Computed values

AgBSe2 (C2/c) by DFT-r2SCAN -> hole effective mass (harmonic mean over directions) 0.635 m₀, Γ-point frequency of the computational cell's topmost phonon branch 717.9 1/cm
SbInS3 (P21/m) by DFT-PBEsol -> hole effective mass (harmonic mean over directions) 0.637 m₀, polycrystalline shear modulus in the Voigt-Reuss-Hill approximation 13.89 GPa, polycrystalline Young's modulus (Hill) 35.26 GPa, Γ-point frequency of the computational cell's topmost phonon branch 288.7 1/cm, Voigt-Reuss-Hill Poisson ratio ν_VRH 0.269, vL (polycrystal) 3.101 km s⁻¹
OsSrRb2O6 (Fm-3m, #225) by MN15-L (remark: doubtful) -> hole effective mass (harmonic mean over directions) 2.845 m₀
Ca6Si2SO (C2/m) by DFT-r2SCAN -> hole effective mass (harmonic mean over directions) 0.252 m₀, Γ-point frequency of the computational cell's topmost phonon branch 350.9 1/cm
InMgAgS3 (Cm, #8) by HISS+SOC (remark: doubtful) -> hole effective mass (harmonic mean over directions) 1.040 m₀
BiMgCaI (R-3m, #166) by rVV10 -> hole effective mass (harmonic mean over directions) 0.288 m₀, polycrystalline shear modulus in the Voigt-Reuss-Hill approximation 12.94 GPa, polycrystalline Young's modulus (Hill) 32.85 GPa, C11 50.21 GPa, C12 19.23 GPa
IrNaRb2Cl6 (Fm-3m, #225) by mBJ -> hole effective mass (harmonic mean over directions) 3.295 m₀
ordered AlP0.25As0.25Sb0.5 (I-42m, #121) by DFT-PBEsol -> hole effective mass (harmonic mean over directions) 0.216 m₀, polycrystalline shear modulus in the Voigt-Reuss-Hill approximation 34.50 GPa, polycrystalline Young's modulus (Hill) 87.83 GPa, C11 96.48 GPa, C12 48.54 GPa, C13 48.48 GPa
Cu2ZnSiSTe3 (Cm) by optB88-vdW (remark: doubtful: the gap is so narrow that the bands may be inverted) -> hole effective mass (harmonic mean over directions) 0.145 m₀
ordered Ba0.5Sr0.5AlGaO4 (P-3, #147) by DFT-r2SCAN (remark: doubtful) -> hole effective mass (harmonic mean over directions) 2.355 m₀
Ga5NP4 (I-4, #82) by DFT-r2SCAN -> hole effective mass (harmonic mean over directions) 0.286 m₀
Sr2LuAgF8 (I4/mmm) by MS0 (remark: doubtful) -> hole effective mass (harmonic mean over directions) 8.030 m₀
Al3As2Bi (Imm2, #44) by DFT-PBEsol -> hole effective mass (harmonic mean over directions) 0.348 m₀, polycrystalline shear modulus in the Voigt-Reuss-Hill approximation 33.05 GPa, polycrystalline Young's modulus (Hill) 83.90 GPa, Voigt-Reuss-Hill Poisson ratio ν_VRH 0.269, vL (polycrystal) 4.684 km s⁻¹
ordered SrI0.5Br1.5 (P-4m2, #115) by TASK (remark: doubtful) -> hole effective mass (harmonic mean over directions) 0.869 m₀
RbAlSe2 (I4/mcm) by DFT (LDA) -> hole effective mass (harmonic mean over directions) 0.587 m₀
IrKRb2Br6 (Fm-3m, #225) by MS-PBEl -> hole effective mass (harmonic mean over directions) 2.901 m₀
BiCa2Ba2Te2Br (I4/mmm, #139) by DFT-r2SCAN -> hole effective mass (harmonic mean over directions) 0.343 m₀, Γ-point frequency of the computational cell's topmost phonon branch 145.8 1/cm
Al2Cd3Te6 (R3, #146) by mTASK -> hole effective mass (harmonic mean over directions) 0.932 m₀
CsClF (I4/mmm, #139) by r²SCAN+rVV10 (remark: doubtful) -> hole effective mass (harmonic mean over directions) 5.661 m₀
Zn6S3Se2Te (P-4m2, #115) by DFT-PBEsol (remark: doubtful) -> hole effective mass (harmonic mean over directions) 0.464 m₀
CuIn4AlTe8 (P-42m) by r²SCAN+D3(BJ)-ATM -> hole effective mass (harmonic mean over directions) 0.307 m₀
BiN2F5 (Immm, #71) by PBEsol+D3 (remark: doubtful: it relaxed to a cell whose proportions differ from the given one's by over 8%) -> hole effective mass (harmonic mean over directions) 4.629 m₀
Cs2HfCl4Br2 (I4/mmm) by DFT-HSE06 (remark: doubtful) -> hole effective mass (harmonic mean over directions) 1.512 m₀
NbRuAs (F-43m) by rSCAN -> hole effective mass (harmonic mean over directions) 0.611 m₀
AlIn3Sc3N7 (R3m, #160) by MGGAC -> hole effective mass (harmonic mean over directions) 0.560 m₀
K2AsF5 (I4mm, #107) by SCAN+rVV10 (remark: doubtful) -> hole effective mass (harmonic mean over directions) 5.504 m₀
CsRbThBaS4 (P2/m) by r²SCAN+SOC (remark: doubtful) -> hole effective mass (harmonic mean over directions) 0.926 m₀
PbSrF6 (Fm-3m, #225) by DFT (LDA) (remark: doubtful) -> hole effective mass (harmonic mean over directions) 6.175 m₀
NbScO4 (Pnc2, #30) by HISS (remark: doubtful) -> hole effective mass (harmonic mean over directions) 3.259 m₀
BiZn3Sr3Na3As2 (Imm2, #44) by r²SCAN+D4 (remark: doubtful) -> hole effective mass (harmonic mean over directions) 0.226 m₀
Sr2SH2 (I4/mmm) by DFT-r2SCAN (remark: doubtful) -> hole effective mass (harmonic mean over directions) 1.251 m₀
Te4Sb3AsBr4 (Cm) by DFT (LDA) -> hole effective mass (harmonic mean over directions) 0.613 m₀